Computed values

## TiW2CrN2 in P4mm, (110) surface, 4.2 Å film
GAM results
electronic DOS in a window of about ±0.2 eV centered on the Fermi energy: 0.758 states/eV per atom

## ZrBrCl in R3m, No. 160, 2D sheet, 2 layers
BEEF-vdW results
CBM effective mass: 0.92 m_e

## In2Au3PdCa2 in P3m1, No. 156, Sr replacing Ca (Sr_Ca) (14-fold site), 1 in 8
DFT-PBEsol results
substitution energy: 0.33 eV

## Au4Ti in I4/m, No. 87
SevenNet-l3i5 (machine-learned potential) results
C44: 18.28 GPa
Poisson's ratio (Voigt–Reuss–Hill average): 0.439
vL (polycrystal): 3.208 km s⁻¹
speed of sound (shear waves, polycrystal): 1.061 km s⁻¹
Debye temperature from elastic constants: 138.4 K

## beta-CuPd, Sn replacing Cu (Sn_Cu), 1 in 16
DFT-HSE06 results
substitution energy: -2.46 eV

## LiCrBr4 in P2/m, sheet, 3 layers
rVV10 results
net magnetization: 0.50 Bohr magnetons per atom

## TcAg2I6 in R-3, No. 148, Re replacing Tc (Re_Tc), 1 in 4
DFT-HSE06 results
highest spin moment of any atom: 2.592 Bohr magnetons

## RhY2Si2, thin (100)-oriented layer, about 13 Å thick (on the ordered crystal's own axes), with Lu for the outermost Y
AM05 results
calculated band gap: 0.00 eV

## BiLi2CsBr6 in R-3, No. 148, (11-20) surface, 10.4 Å film
DFT (LDA) results
IP: 6.81 eV

## MoW3Se3Te5 in P3m1, No. 156, Pt replacing W (Pt_W) (next to 6 Se), 1 in 9
r2SCAN+rVV10 results
unit cell dimension a: 3.492 Å
lattice constant c: 27.46 Å
average nearest-neighbor distance at the 6-coordinate dopant site: 2.599 Å
change in average atomic volume: 2.158 %

## NiCu5V2 in P-4m2, No. 115
DFT (LDA) results
electronic DOS in a window of about ±0.4 eV centered on the Fermi energy: 0.777 states/eV per atom

## ZnAg2F5 in Cmcm, No. 63, (001) surface, 15.9 Å film
DFT-r2SCAN results
electronic DOS in a window of about ±0.2 eV centered on the Fermi energy: 0.573 states/eV per atom

## ZrNi2Si in P63/mmc, (10-10) surface, 6.8 Å film
DFT-r2SCAN results
E_vac − EF: 3.70 eV

## FeVTi2 in P4/mmm, No. 123
SevenNet-l3i5 (machine-learned potential) results
C44: 35.19 GPa
Poisson's ratio (Voigt–Reuss–Hill average): 0.388
vL (polycrystal): 6.001 km s⁻¹
speed of sound (shear waves, polycrystal): 2.572 km s⁻¹
Debye temperature from elastic constants: 359.3 K

## La4NP2Bi in Cmcm, No. 63
SG4 results
remark: doubtful: it includes the strain energy of another functional's geometry
ΔEf: -1.34 eV/atom

## In4AlP4Sb in Cm, (11-20) surface, 8.4 Å film
DFT-PBEsol results
IP: 5.08 eV

## Al2Ga6As7Sb in Pmm2, No. 25, neutral vacant As site (Va_As) (site 2 of 4), 32-atom cell, from the pure elements
DFT-r2SCAN results
defect formation enthalpy ΔHf: 4.04 eV

## BaFeCoP2 in I-4m2, neutral Co vacancy, 25-atom cell
DFT-r2SCAN results
mean outward relaxation of the nearest neighbours around the defect: -0.130 Å
maximum change in position of a host atom: 0.148 Å

## GaInPbO4 in Imma, No. 74
DFT-PBEsol results
atomic volume: 13.7 Å³/atom

## NiSb2 in Pa-3, No. 205, (001) surface, 12.4 Å film
HSE12s results
electronic DOS in a window of about ±0.2 eV centered on the Fermi energy: 0.278 states/eV per atom

## Al4AgCu3O8 in R-3m, No. 166
DFT-PBEsol results
G_VRH: 78.42 GPa
Hill-averaged Young's modulus: 205.2 GPa
C11: 297.8 GPa
C12: 78.82 GPa
C13: 90.18 GPa
C33: 556.1 GPa

## rhombohedral AlBiO3, Pt replacing Bi (Pt_Bi), 1 in 8
DFT-HSE06 results
unit cell dimension a: 5.339 Å
lattice constant c: 13.35 Å
change in average atomic volume: -1.092 %

## Nb3Ti3GeSi2 in P-62m, No. 189
LDA (VWN) results
electronic DOS in a window of about ±0.4 eV centered on the Fermi energy: 0.785 states/eV per atom

## BaAg2Zn2 in I4/mmm, (100) surface, 9.4 Å film
DFT-HSE06 results
remark: doubtful: it includes the strain energy of another functional's geometry
E_surf: 0.62 J m-2